First-principles data

Within r²SCAN, O substituting for N in Ta4CN2 (I4/mmm) (10% O) is found to have an a-axis lattice constant of 4.416 Å, a lattice parameter c of 8.633 Å, a mean distance between the dopant and its 6 nearest neighbours of 2.271 Å and a change in average atomic volume of 0.168 %. Within GGA-PBEsol, a (10-10) film of Al₂Ru (approximately 15 Å thick, {211} in cubic notation, with germanium replacing the outermost aluminum) is found to have a calculated bandgap of 0.00 eV. The (10-10) surface of anti-CdI2-type Ti2O (P-3m1) (7.7 Å film) was studied in LDA, where its DOS near E_F (about ±0.2 eV) equals 1.439 states/eV per atom. Within LDA, a δ-SnAu(112̄0) slab (8.6-Å-thick slab) is found to have an E_vac − E_F of 4.69 eV. Within GGA-PBEsol, a neutral antimony monovacancy (next to 3 Se and 3 Te) in a sheet of Sb₂SeTe₂ (supercell size: 35 atoms) (remark: doubtful) is found to have an E_vac − E_F of 5.51 eV. The (100) surface of FeRh2Sb (I4/mmm) (8.1 Å film) was studied in MACE-MPA-0 (machine-learned potential), where its E_surf equals 1.46 J m-2. Within HSE06@PBE, a sheet of ZrHf₂S₆ (P3̄1m) (4-layer) is found to have a calculated lowest direct band-gap energy E_dir of 2.542 eV. Within Stillinger-Weber (force field), Hg2TeS (P-4m2) is found to have a θ_D from the mean sound velocity of 156.3 K. Within r2SCAN+rVV10, GeSb2Te4 (R3m) is found to have a calculated width of the largest electronic gap close to E_F of 0.215 eV and a calculated E_LUMO − E_HOMO of 0.215 eV. Within GGA-PBE, a CuNiCo(010) slab (Imm2) (7.2-Å-thick slab) is found to have an E_surf of 2.05 J m-2. a GaInPAs(112̄0) slab (R3m) (4.1-Å-thick slab) was studied in PW91, where its conduction band minimum below the vacuum level equals 3.47 eV. Li18SbAs5 (P-62m) was studied in AM05, where its heat of formation equals -0.65 eV atom⁻¹. Zr₃HfSr₂Ba₂O₁₂ (P4mm) was studied in GGA-PBEsol, where its atomic volume equals 14.3 Å3/atom. A (110) film of AlGaAu (about 11 Å thick, with tin in place of the outermost aluminum) was studied in WC, where its calculated bandgap equals 0.00 eV. Within MACE-MPA-0 (machine-learned potential), AlCu₂Ni (P3m1) is found to have an atomic volume of 12.3 Å3/atom. an Al₂LiNaO₄(010) slab (C2/m) (4.3-Å-thick slab) was studied in GGA-PBE, where its conduction band minimum below the vacuum level equals 2.60 eV. CdZn₃S₄ (P4̄3m) was studied in LDA, where its ρ_calc equals 4.553 g/cc, its average nearest-neighbor distance equals 2.330 Å, its a-axis lattice constant equals 5.421 Å, its average distance between Zn and its 4 nearest neighbours equals 2.310 Å and its average distance between Cd and its 4 nearest neighbours equals 2.467 Å. Within PET-OMAD-S (machine-learned potential), In₃P₂As (Imm2) is found to have a heat of formation of -0.20 eV atom⁻¹. a Hf₃CN₂(010) slab (Immm) (6.9-Å-thick slab) was studied in GGA-PBEsol (remark: doubtful: it includes the strain energy of another functional's geometry), where its E_surf equals 1.92 J m-2. an Al₂Ga₃As₅(112̄0) slab (R3m) (8.1-Å-thick slab) was studied in GGA-PBE, where its E_surf equals 0.60 J m-2. Bi₂Mg₂Ca (P3̄m1) was studied in r²SCAN, where its calculated lowest direct band-gap energy E_dir equals 1.015 eV. an Al₃Au₃Ni₂(110) slab (P4mm) (6.9-Å-thick slab) was studied in GGA-PBEsol, where its DOS near E_F (about ±0.2 eV) equals 0.469 states/eV per atom. V₂MnK₂O₇ (P4̄2₁m) was studied in LAK (remark: doubtful: it includes the strain energy of another functional's geometry), where its heat of formation equals -2.59 eV atom⁻¹. KRb3Se2Br6Cl6 (R3m) was studied in PBE+D3(BJ) (remark: doubtful: the cell and its end members may not have kept one structure), where its mixing energy relative to K₂SeBr₃Cl₃ and Rb₂SeBr₃Cl₃ in the R3̄m structure equals 0.459 meV atom⁻¹. The (11-20) surface of Al2CS (R-3m) (8.0 Å film) was studied in GGA-PBEsol (remark: doubtful: it includes the strain energy of another functional's geometry), where its E_surf equals 1.74 J m-2. a CdSrGeTe₄(100) slab (P4̄2m) (4.2-Å-thick slab) was studied in GGA-PBE, where its E_surf equals 0.15 J m-2. Within GGA-PBEsol, In2AsSb (P3m1) is found to have an atomic volume of 31.1 Å3/atom. a manganese distannide(101) slab (I4/mcm) (6.2-Å-thick slab) was studied in LDA (remark: doubtful: it includes the strain energy of another functional's geometry), where its E_surf equals 1.12 J m-2. Within GGA-PBEsol, antimony incorporated on the cobalt sublattice in copper cobalt tin sulfide (I4̄2m) (1 of 4 replaced) (remark: doubtful: the moment doesn't fit the electron count, so bands are partly filled on this k-mesh) is found to have a M_tot per cell of 2.849 Bohr magnetons and a largest on-site spin moment of 1.803 Bohr magnetons. Within HSE03, a (0001) film of tellurium (with a thickness of about 12 Å) is found to have an E_vac − E_VBM of 5.43 eV. The (110) surface of zinc-blende InSb (F-43m) (4.6 Å film) was studied in r²SCAN, where its calculated bandgap equals 1.30 eV. In experiments on bulk InSb (sphalerite, F-43m), the band gap is 0.17 eV (300 K, direct). Within vdW-DF-C09, a neutral tin monovacancy (6-fold site) in spinel tin nitride (tin-rich, 28 atoms/cell) (remark: doubtful: it includes the strain energy of another functional's geometry) is found to have an E_form of 7.68 eV.